HSE06 ΔSCF on r²SCAN geometries run on amorphous In-Ga-Zn-O (In:Ga:Zn = 4:2:3), O atom (neighbours In at 2.16 Å (which has 5 O), In at 2.27 Å (5 O), In at 2.29 Å (6 O), In at 2.38 Å (6 O); 2.02 Å from the defect) at an O vacancy (charge +2; the missing O was bonded to 3 In and 1 Ga; nearest metals In at 2.0 Å, In at 2.4 Å, In at 2.7 Å, Ga at 2.9 Å and In at 3.2 Å) (remark: not checked against measurements; a learned potential made the glass; without the cell's charged background, about 0.2 eV higher per unit of positive charge) finished: core-electron binding energy shift ΔCEBE of O 1s from the O mean in the defect-free film = 0.08 eV
a collision-limit estimate on CCSD(T)//PBE0-D3(BJ) run on the gas-phase reaction GeF4(thf) → GeF4 + THF, thf: tetrahydrofuran (remark: not checked against measurements) finished: log10 of the upper-bound first-order rate constant (s⁻¹) in the high-pressure limit at 200 °C = 11.8, log10 of the upper-bound first-order rate constant (s⁻¹) in the high-pressure limit at 300 °C = 12.9
DD-PBE0 run on vacant O site in amorphous In–Ga oxide (In:Ga = 1:1), Fermi energy at EC, chemical potential set by ½O2 (remark: a learned potential made the glass; not checked against measurements) finished: inter-sample standard deviation of the defect formation energy at its most stable site, charge +2 = 0.22 eV, inter-sample standard deviation of the defect formation energy at its most stable site, charge 0 = 0.22 eV
r2SCAN run on nitrogen substituting for oxygen in amorphous Ga2O3, charge -1, as a nitride ion, with N bonded to Ga at 1.84 Å, Ga at 1.84 Å, Ga at 1.88 Å (remark: a learned potential made the glass) finished: highest harmonic vibrational frequency of the defect atoms (host fixed) = 724 cm-1, AIM charge q(N) of that atom = -1.60 e
r²SCAN+rVV10 run on low-k organosilicate glass (SiCOH) with a 1:3 CH3:Si ratio (Si30C10O55H30 supercell), reaction Si-CH3 + NH3 → Si-NH2 + CH4 of one molecule with one Si-CH3 bond, TS at a single typical site (before reaction: bond length 1.83 Å, Si under attack with 3 O and 1 C neighbors, departing C with 3 H and 1 Si at 110°, 111° and 111° to the bond) (remark: the glass is a bond-switching model) finished: partial-Hessian imaginary frequency (remaining host atoms fixed) = 1286 cm-1, leaving-group distance d(Si–C_lg) at the attacked Si = 2.24 Å, Si–N distance (attacked atom to the molecule's N) = 1.87 Å, distance d(N–H) between the molecule's N and the H being transferred = 1.35 Å, C(leaving)–H(transferred) distance = 1.34 Å
optB88-vdW//r²SCAN+rVV10 run on bare Ru(0001) slab, inhibitor layer of butyltrihydroxysilane (bound by Si(nBu)(OH)3 → SiC4H11O3* + ½ H2), in-plane cell area 1.57 nm² (remark: r2SCAN+rVV10 missed its lab check on layers' densities and losses) finished: reaction energy per additional molecule on increasing the coverage from 0 to 0.6 nm⁻² = -1.66 eV, reaction energy per additional molecule on increasing the coverage from 0.6 to 1.3 nm⁻² = -1.84 eV, reaction energy per additional molecule on increasing the coverage from 1.3 to 1.9 nm⁻² = -2.52 eV, reaction energy per additional molecule on increasing the coverage from 1.9 to 2.5 nm⁻² = -2.18 eV, reaction energy per additional molecule on increasing the coverage from 2.5 to 3.2 nm⁻² = -2.29 eV, reaction energy per additional molecule on increasing the coverage from 3.2 to 3.8 nm⁻² = -2.69 eV
r2SCAN run on LiPt (P-6m2), r2SCAN structure finished: areal ballistic conductance for transport normal to the (0001) plane = 0.248 ×10¹⁵ S/m², areal ballistic conductance for transport normal to the (10-10) plane = 0.900 ×10¹⁵ S/m², areal ballistic conductance for transport normal to the (11-20) plane = 0.949 ×10¹⁵ S/m², areal ballistic conductance for transport normal to the (10-11) plane = 0.805 ×10¹⁵ S/m²
HISS run on O-deficient site (V_O) with added H close to the a-SiO2/a-InGaZnO4 interface, a-InGaZnO4 side of interface 1, d = 2.2 Å (remark: one site in one model; a lower structure may be missing; the passivant doesn't stay bonded at the defect; includes a wider rearrangement of the stack; its depth differs with its charge; not checked against measurements) finished: energy change on passivation, atoms exchanged with H2 molecules, Fermi level at midgap of amorphous InGaZnO4 (negative if exothermic) = -2.20 eV